Calculations on HCOOH_ads on molybdenum (111) with optB88-vdW//rev-vdW-DF2 (remark: the same calculation in rev-vdW-DF2 missed its lab check on binding energies) yield a free energy of adsorption with harmonic vibrational contributions at 200 °C and 10 Pa of -0.52 eV, a free energy of adsorption with harmonic vibrational contributions at 300 °C and 10 Pa of -0.27 eV and a free energy of adsorption with harmonic vibrational contributions at 400 °C and 10 Pa of -0.01 eV. Calculations on Zn(C2H5)(acac) adsorbed on the Ru(0001) surface (acac: acetylacetonate) with optB88-vdW//rev-vdW-DF2 (remark: the same calculation in rev-vdW-DF2 missed its lab check on binding energies) yield a free energy of adsorption with harmonic vibrational contributions at 200 °C and 10 Pa of -0.99 eV, a free energy of adsorption with harmonic vibrational contributions at 300 °C and 10 Pa of -0.66 eV and a free energy of adsorption with harmonic vibrational contributions at 400 °C and 10 Pa of -0.34 eV. Calculations on Al(iPr-amd)(CH3)2 on the Al/Ni-terminated NiAl(110) surface (iPr-amd: N,N'-diisopropylacetamidinate) with rev-vdW-DF2 (remark: this method missed its lab check on binding energies) yield a free energy of adsorption with harmonic vibrational contributions at 200 °C and 10 Pa of 0.61 eV, a free energy of adsorption with harmonic vibrational contributions at 300 °C and 10 Pa of 0.90 eV and a free energy of adsorption with harmonic vibrational contributions at 400 °C and 10 Pa of 1.18 eV. Calculations on C2H6 on a C54 TiSi2(131) surface terminated by both Si and Ti atoms (indexed with a < b < c) with r2SCAN+rVV10//rev-vdW-DF2 (remark: the same calculation in rev-vdW-DF2 missed its lab check on binding energies) yield a free energy of adsorption with harmonic vibrational contributions at 200 °C and 10 Pa of 0.41 eV, a free energy of adsorption with harmonic vibrational contributions at 300 °C and 10 Pa of 0.62 eV and a free energy of adsorption with harmonic vibrational contributions at 400 °C and 10 Pa of 0.83 eV. Calculations on N2 adsorbed on the (110) facet of tetragonal-phase MoSi2 terminated by molybdenum and silicon with RPBE//rev-vdW-DF2 (remark: the same calculation in rev-vdW-DF2 missed its lab check on binding energies) yield a free energy of adsorption with harmonic vibrational contributions at 200 °C and 10 Pa of 0.54 eV, a free energy of adsorption with harmonic vibrational contributions at 300 °C and 10 Pa of 0.76 eV and a free energy of adsorption with harmonic vibrational contributions at 400 °C and 10 Pa of 0.98 eV. With rev-vdW-DF2, we obtain for SiBrCl3 adsorbed on Si-terminated ZrSi2(021) (axes c < a < b) (remark: this method missed its lab check on binding energies) a free energy of adsorption with harmonic vibrational contributions at 200 °C and 10 Pa of 0.86 eV, a free energy of adsorption with harmonic vibrational contributions at 300 °C and 10 Pa of 1.11 eV and a free energy of adsorption with harmonic vibrational contributions at 400 °C and 10 Pa of 1.35 eV. With rev-vdW-DF2, we obtain for CO2 on Ni-terminated δ-Ni2Si(100), indexed with b < a < c (remark: this method missed its lab check on binding energies) a free energy of adsorption with harmonic vibrational contributions at 200 °C and 10 Pa of 0.71 eV, a free energy of adsorption with harmonic vibrational contributions at 300 °C and 10 Pa of 0.95 eV and a free energy of adsorption with harmonic vibrational contributions at 400 °C and 10 Pa of 1.18 eV. With rev-vdW-DF2, we obtain for SiF2* on Co/Si-terminated CoSi2(110) (remark: this method missed its lab check on binding energies) a free energy of adsorption with harmonic vibrational contributions at 200 °C and 10 Pa of -0.65 eV, a free energy of adsorption with harmonic vibrational contributions at 300 °C and 10 Pa of -0.40 eV and a free energy of adsorption with harmonic vibrational contributions at 400 °C and 10 Pa of -0.16 eV. Calculations on CoCl2 adsorbed on Al/Co-terminated CoAl(110) with RPBE//rev-vdW-DF2 (remark: the same calculation in rev-vdW-DF2 missed its lab check on binding energies) yield a free energy of adsorption with harmonic vibrational contributions at 200 °C and 10 Pa of -0.43 eV, a free energy of adsorption with harmonic vibrational contributions at 300 °C and 10 Pa of -0.16 eV and a free energy of adsorption with harmonic vibrational contributions at 400 °C and 10 Pa of 0.10 eV. Calculations on atomic Cl adsorbed on Sc/Si-terminated ScSi(010) (axes c < a < b) with optB88-vdW//rev-vdW-DF2 (remark: the same calculation in rev-vdW-DF2 missed its lab check on binding energies; the program warned about an electronic state) yield a free energy of adsorption with harmonic vibrational contributions at 200 °C and 10 Pa of -3.89 eV, a free energy of adsorption with harmonic vibrational contributions at 300 °C and 10 Pa of -3.69 eV and a free energy of adsorption with harmonic vibrational contributions at 400 °C and 10 Pa of -3.49 eV. Calculations on SiCl2* on Ni/Si-terminated NiSi(111) with r2SCAN+rVV10//rev-vdW-DF2 (remark: the same calculation in rev-vdW-DF2 missed its lab check on binding energies) yield a free energy of adsorption with harmonic vibrational contributions at 200 °C and 10 Pa of -1.48 eV, a free energy of adsorption with harmonic vibrational contributions at 300 °C and 10 Pa of -1.22 eV and a free energy of adsorption with harmonic vibrational contributions at 400 °C and 10 Pa of -0.96 eV. Calculations on HF adsorbed on Al/Rh-terminated RhAl(110) with optB88-vdW//rev-vdW-DF2 (remark: the same calculation in rev-vdW-DF2 missed its lab check on binding energies) yield a free energy of adsorption with harmonic vibrational contributions at 200 °C and 10 Pa of 0.65 eV, a free energy of adsorption with harmonic vibrational contributions at 300 °C and 10 Pa of 0.83 eV and a free energy of adsorption with harmonic vibrational contributions at 400 °C and 10 Pa of 1.01 eV. With r2SCAN+rVV10//rev-vdW-DF2, we obtain for SiCl2_ads on rhodium (111) (remark: the same calculation in rev-vdW-DF2 missed its lab check on binding energies; the slab's lower magnetic state isn't used) a free energy of adsorption with harmonic vibrational contributions at 200 °C and 10 Pa of -2.70 eV, a free energy of adsorption with harmonic vibrational contributions at 300 °C and 10 Pa of -2.44 eV and a free energy of adsorption with harmonic vibrational contributions at 400 °C and 10 Pa of -2.19 eV. Calculations on CO2 adsorbed on the N termination of epsilon-TaN(10-11) with r2SCAN+rVV10//rev-vdW-DF2 (remark: the same calculation in rev-vdW-DF2 missed its lab check on binding energies) yield a free energy of adsorption with harmonic vibrational contributions at 200 °C and 10 Pa of -1.69 eV, a free energy of adsorption with harmonic vibrational contributions at 300 °C and 10 Pa of -1.44 eV and a free energy of adsorption with harmonic vibrational contributions at 400 °C and 10 Pa of -1.18 eV. Calculations on Al(N(CH3)2)2I/γ-TiAl(110) (Al-terminated) with rev-vdW-DF2 (remark: this method missed its lab check on binding energies) yield a free energy of adsorption with harmonic vibrational contributions at 200 °C and 10 Pa of -1.29 eV, a free energy of adsorption with harmonic vibrational contributions at 300 °C and 10 Pa of -0.97 eV and a free energy of adsorption with harmonic vibrational contributions at 400 °C and 10 Pa of -0.64 eV. Calculations on the surface ring cyclo[CH2CH2CH2CH2CH2CH2CHCH] on Si-terminated PtSi(011) (in the setting with b < a < c) with RPBE//rev-vdW-DF2 (remark: the same calculation in rev-vdW-DF2 missed its lab check on binding energies) yield a free energy of adsorption with harmonic vibrational contributions at 200 °C and 10 Pa of 0.52 eV, a free energy of adsorption with harmonic vibrational contributions at 300 °C and 10 Pa of 0.81 eV and a free energy of adsorption with harmonic vibrational contributions at 400 °C and 10 Pa of 1.11 eV.